Within DD-PBE0 on HSE06 geometries, a Sn-for-Hf substitution paired with a W-for-Hf substitution in monoclinic HfO2 (charge -2, spin 1, about C1 symmetry, nucleus: Hf with 7 O at 2.04 to 2.24 Å, 3.39 Å from the atom with the most spin) is found to have a net spin on the atom (in its Voronoi cell) of 0.006 electrons.
Within DD-PBE0 on HSE06 geometries, Si on P's site in zinc-blende GaP (F-43m) (charge 0, spin 1/2, about Cs symmetry, nucleus: Ga with 3 P at 2.35 to 2.39 Å and 1 Si at 2.37 Å, 2.37 Å from the atom with the most spin, mean of 2 alike) (remark: probably depends on the cell's size; sensitive to the k-mesh) is found to have a net spin on the atom (in its Voronoi cell) of 0.015 electrons.
Within r2SCAN on HSE06 geometries, B on C's site next to B on C's site in 3C-SiC (F-43m) (3C polytype, charge +1, spin 1/2, about Cs symmetry, nucleus: C with 4 Si at 1.84 to 1.91 Å, 3.14 Å from the atom with the most spin) (remark: probably depends on the cell's size) is found to have a net spin on the atom (in its Voronoi cell) of 0.036 electrons.
Within HSE06, a La-for-Hf substitution paired with a vacant O site in hafnon (HfSiO4) (charge +2, spin 1/2, about C1 symmetry, nucleus: Si with 4 O at 1.61 to 1.65 Å, 2.88 Å from the atom with the most spin) (remark: the defect's images may have set the spin's place) is found to have a net spin on the atom (in its Voronoi cell) of -0.004 electrons, a net s spin on the atom (in its PAW sphere) of -0.001 electrons and a net p spin on the atom (in its PAW sphere) of -0.003 electrons.
Ca on Sn's site in rutile SnO2 (P42/mnm) (charge 0, spin 1, about C2v symmetry, nucleus: Sn with 6 O at 1.96 to 2.14 Å, 2.14 Å from the atom with the most spin, mean of 2 alike) was studied in r2SCAN on HSE06 geometries, where its net spin on the atom (in its Voronoi cell) equals -0.007 electrons.
Within r2SCAN on HSE06 geometries, a C-for-O substitution paired with a La-for-Zr substitution in ordered Hf0.5Zr0.5O2 (#7) (polar orthorhombic phase, Hf and Zr in alternate (001) planes, charge 0, spin 1/2, on the O site with 1 Hf and 2 Zr at a mean 2.11 Å, about C1 symmetry, nucleus: O with 2 Hf at 2.15 to 2.18 Å and 2 Zr at 2.15 to 2.36 Å, 2.55 Å from the atom with the most spin) is found to have a net spin on the atom (in its Voronoi cell) of 0.035 electrons.
Ag on Ge's site in diamond-cubic Ge (Fd-3m) (at the measured lattice, charge -2, spin 1/2, about Cs symmetry, nucleus: Ge with 4 Ge at 2.45 to 2.46 Å, 4.01 Å from the atom with the most spin, mean of 2 alike) was studied in r2SCAN on HSE06 geometries (remark: probably depends on the cell's size; sensitive to the k-mesh), where its net spin on the atom (in its Voronoi cell) equals 0.032 electrons.
A Fe-for-Ga substitution paired with a Ge-for-Ga substitution in hexagonal GaN (charge 0, spin 2, about C1 symmetry, nucleus: Fe with 4 N at 2.02 to 2.10 Å, part of the defect and with the most spin) was studied in DD-PBE0 on HSE06 geometries, where its net spin on the atom (in its Voronoi cell) equals 3.601 electrons.
An Ag-for-Si substitution in β-Si3N4 (#176) (charge +1, spin 2, about Cs symmetry, nucleus: Si with 4 N at 1.71 to 1.74 Å, 4.14 Å from the atom with the most spin, mean of 2 alike) was studied in r2SCAN on HSE06 geometries (remark: the ground state is unsure), where its net spin on the atom (in its Voronoi cell) equals 0.003 electrons.
Within DD-PBE0 on HSE06 geometries, a Zn-for-Al substitution paired with a Zr-for-Al substitution in corundum (Al2O3) (charge -1, spin 1/2, about C1 symmetry, nucleus: Zr with 6 O at 1.96 to 2.23 Å, part of the defect and with the most spin) is found to have a net spin on the atom (in its Voronoi cell) of 0.709 electrons.
An interstitial H atom in zinc-blende InP (charge 0, spin 1/2, about C3v symmetry, nucleus: P with 4 In at 2.55 to 2.58 Å, 2.58 Å from the atom with the most spin, mean of 3 alike) was studied in HSE06 (remark: this charge is never the stable one), where its net spin on the atom (in its Voronoi cell) equals 0.067 electrons, its net s spin on the atom (in its PAW sphere) equals 0.008 electrons, its net p spin on the atom (in its PAW sphere) equals 0.029 electrons and its net d spin on the atom (in its PAW sphere) equals 0.002 electrons.
Within r2SCAN on HSE06 geometries, a N-for-O substitution paired with a vacant O site in cubic Y2O3 (charge 0, spin 1/2, about C1 symmetry, nucleus: Y with 5 O at 2.18 to 2.27 Å, 4.21 Å from the atom with the most spin) is found to have a net spin on the atom (in its Voronoi cell) of 0.197 electrons.
A Cl-for-O substitution paired with a vacant O site in m-ZrO2 (charge 0, spin 1/2, on the O site with 3 Zr at a mean 2.09 Å and the O site with 3 Zr at a mean 2.09 Å, about C1 symmetry, nucleus: Zr with 6 O at 2.03 to 2.32 Å and 1 Cl at 2.47 Å, 4.59 Å from the atom with the most spin) was studied in HSE06, where its net spin on the atom (in its Voronoi cell) equals 0.007 electrons, its net s spin on the atom (in its PAW sphere) equals 0.001 electrons and its net d spin on the atom (in its PAW sphere) equals 0.004 electrons.
Bi on Si's site next to Se on Si's site in diamond cubic Si (Fd-3m) (charge 0, spin 1/2, about C3v symmetry, nucleus: Se with 3 Si at 2.42 to 2.44 Å and 1 Bi at 3.16 Å, part of the defect, 2.42 Å from the atom with the most spin) was studied in r2SCAN on HSE06 geometries (remark: probably depends on the cell's size), where its net spin on the atom (in its Voronoi cell) equals 0.026 electrons.
Within r2SCAN on HSE06 geometries, a Mg-for-Al substitution paired with a Sc-for-Al substitution in w-AlN (charge 0, spin 1/2, about Cs symmetry, nucleus: Sc with 4 N at 2.04 to 2.05 Å, part of the defect, 4.98 Å from the atom with the most spin) is found to have a net spin on the atom (in its Voronoi cell) of 0.009 electrons.
Within HSE06, B on Si's site next to interstitial Li in alpha-quartz SiO2 (P3221) (charge +1, spin 1/2, about C1 symmetry, nucleus: Si with 4 O at 1.59 to 1.67 Å, 1.67 Å from the atom with the most spin) is found to have a net spin on the atom (in its Voronoi cell) of -0.009 electrons, a net s spin on the atom (in its PAW sphere) of -0.004 electrons and a net p spin on the atom (in its PAW sphere) of -0.010 electrons.
A S-for-O substitution in MgO (#225) (charge +3, spin 1/2, about C1 symmetry, nucleus: S with 1 O at 1.69 Å and 6 Mg at 2.20 to 2.74 Å, part of the defect and with the most spin) was studied in DD-PBE0 on HSE06 geometries (remark: this charge is never the stable one), where its net spin on the atom (in its Voronoi cell) equals 0.390 electrons.
An Au-for-Si substitution in zinc-blende Si0.5Ge0.5 (an ordered alloy, charge 0, spin 1/2, about Cs symmetry, nucleus: Si with 4 Ge at 2.39 to 2.40 Å, 4.64 Å from the atom with the most spin, mean of 2 alike) was studied in r2SCAN on HSE06 geometries (remark: not the lowest state that a search found; the ground state is unsure; sensitive to the k-mesh), where its net spin on the atom (in its Voronoi cell) equals 0.026 electrons.
Within PBEsol on HSE06 geometries, a Bi-for-Si substitution in Si2N2O (#36) (charge 0, spin 1/2, about C1 symmetry, nucleus: Si with 1 O at 1.63 Å and 3 N at 1.68 to 1.72 Å, 4.67 Å from the atom with the most spin) is found to have a net spin on the atom (in its Voronoi cell) of 0.004 electrons.
Co on Ga's site in zinc-blende GaAs (F-43m) (charge -1, spin 3/2, about Td symmetry, nucleus: Ga with 4 As at 2.45 to 2.46 Å, 6.92 Å from the atom with the most spin, mean of 12 alike) was studied in HSE06, where its net spin on the atom (in its Voronoi cell) equals 0.000 electrons.
Within r2SCAN on HSE06 geometries, a Zr-for-La substitution in hexagonal La2O3 (#164) (charge 0, spin 1/2, about Cs symmetry, nucleus: Zr with 5 O at 2.06 to 2.17 Å, part of the defect and with the most spin) (remark: this charge is never the stable one) is found to have a net spin on the atom (in its Voronoi cell) of 0.294 electrons.
Within DD-PBE0 on HSE06 geometries, a P-for-Si substitution paired with an Y-for-Zr substitution in zircon (ZrSiO4) (charge +1, spin 1/2, about Cs symmetry, nucleus: Si with 4 O at 1.59 to 1.69 Å, 1.69 Å from the atom with the most spin) is found to have a net spin on the atom (in its Voronoi cell) of -0.015 electrons.
Within r2SCAN on HSE06 geometries, an Al-vacancy complex in cubic diamond (C) (charge 0, spin 1/2, about Cs symmetry, nucleus: C with 4 C at 1.53 to 1.54 Å, 5.17 Å from the atom with the most spin, mean of 2 alike) is found to have a net spin on the atom (in its Voronoi cell) of 0.008 electrons.